First-principles data

| Crystal | Symmetry | Functional | Result |
|---|---|---|---|
| ordered CaGa0.5Al0.5 | P4/mmm | r2SCAN | mean Bader charge (Ca) 1.29 e; mean Bader charge (Ga) -1.34 e; mean Bader charge (Al) -1.23 e |
| B1 F3 Fe3 O3 | P6_3/m | r2SCAN+U | mean Bader charge (Fe) 1.55 e; mean Bader charge (B) 2.41 e; mean Bader charge (O) -1.55 e; mean Bader charge (F) -0.80 e |
| Au1 Ga4 La2 Pt3 | P-4m2 | r2SCAN | mean Bader charge (La) 1.67 e; mean Bader charge (Pt) -1.38 e; mean Bader charge (Au) -0.85 e; mean Bader charge (Ga) 0.41 e |
| Bi2MgRhO6 | P21/c | r2SCAN | mean Bader charge (Bi) 1.97 e; mean Bader charge (Mg) 1.76 e; mean Bader charge (Rh) 1.53 e; mean Bader charge (O) -1.21 e |
| Co1 Nb1 Rh1 | Ima2 | r2SCAN | mean Bader charge (Nb) 1.22 e; mean Bader charge (Co) -0.43 e; mean Bader charge (Rh) -0.79 e |
| Br1 Cl4 Ga1 Mn1 | C2/m | r2SCAN+U+rVV10 | mean Bader charge (Mn) 1.39 e; mean Bader charge (Ga) 1.65 e; mean Bader charge (Br) -0.62 e; mean Bader charge (Cl) -0.61 e |
| In1 S8 Ta5 | C2/m | r2SCAN | mean Bader charge (In) 0.72 e; mean Bader charge (Ta) 1.65 e; mean Bader charge (S) -1.12 e |
| Ag5 Bi1 Se6 | C2/m | r2SCAN | mean Bader charge (Ag) 0.41 e; mean Bader charge (Bi) 1.12 e; mean Bader charge (Se) -0.53 e |
| Ba2 Mo1 N4 Zn1 | Pmmn | r2SCAN | mean Bader charge (Ba) 1.44 e; mean Bader charge (Zn) 1.07 e; mean Bader charge (Mo) 2.12 e; mean Bader charge (N) -1.51 e |
| Sr2Au3Zn4Bi | P-4m2 | r2SCAN | mean Bader charge (Sr) 1.45 e; mean Bader charge (Au) -1.10 e; mean Bader charge (Zn) 0.19 e; mean Bader charge (Bi) -0.36 e |
| Bi2O2S | I4/mmm | r2SCAN | mean Bader charge (Bi) 1.81 e; mean Bader charge (O) -1.24 e; mean Bader charge (S) -1.15 e |
| Cl5 Nb1 P4 S10 | P-1 | r2SCAN+rVV10 | mean Bader charge (Nb) 2.41 e; mean Bader charge (P) 1.67 e; mean Bader charge (S) -0.66 e; mean Bader charge (Cl) -0.50 e |
| Si5 Ta6 | Ibam | r2SCAN | mean Bader charge (Ta) 0.86 e; mean Bader charge (Si) -1.04 e |
| As4 Ba2 Sr1 | Fdd2 | r2SCAN+rVV10 | mean Bader charge (Ba) 1.31 e; mean Bader charge (Sr) 1.43 e; mean Bader charge (As) -1.01 e |
| Au8 Ir1 | I4/mmm | r2SCAN | mean Bader charge (Ir) 0.00 e; mean Bader charge (Au) 0.00 e |
| Ag1 O6 Se2 Sr1 | C2/c | r2SCAN | mean Bader charge (Ag) 0.98 e; mean Bader charge (Sr) 1.71 e; mean Bader charge (Se) 2.02 e; mean Bader charge (O) -1.12 e |
| Eu1 Mg2 Sb2 | P-3m1 | r2SCAN+rVV10 | mean Bader charge (Eu) 1.35 e; mean Bader charge (Mg) 1.55 e; mean Bader charge (Sb) -2.23 e |
| SbI5F6 | P-1 | r2SCAN+rVV10 | mean Bader charge (Sb) 3.39 e; mean Bader charge (I) 0.20 e; mean Bader charge (F) -0.73 e |
| Ca6 O2 Sb3 | I4/mmm | r2SCAN+rVV10 | mean Bader charge (Ca) 1.43 e; mean Bader charge (Sb) -1.85 e; mean Bader charge (O) -1.52 e |
| CsKTlCl3 | P21/m | r2SCAN+rVV10 | mean Bader charge (Cs) 0.85 e; mean Bader charge (K) 0.86 e; mean Bader charge (Tl) 0.69 e; mean Bader charge (Cl) -0.80 e |
| Al3 Cr1 Ge2 La3 | P-62m | r2SCAN | mean Bader charge (La) 1.30 e; mean Bader charge (Cr) -0.46 e; mean Bader charge (Al) 0.02 e; mean Bader charge (Ge) -1.76 e |
| Ba4 Ca1 Mg1 | P4/mmm | r2SCAN | mean Bader charge (Ba) 0.48 e; mean Bader charge (Ca) -0.68 e; mean Bader charge (Mg) -1.25 e |
| As2 Cu1 Sb1 | I-42d | r2SCAN+rVV10 | mean Bader charge (Cu) 0.19 e; mean Bader charge (Sb) 0.48 e; mean Bader charge (As) -0.34 e |
| La3 Ru2 Sn2 | Immm | r2SCAN | mean Bader charge (La) 1.38 e; mean Bader charge (Ru) -1.01 e; mean Bader charge (Sn) -1.06 e |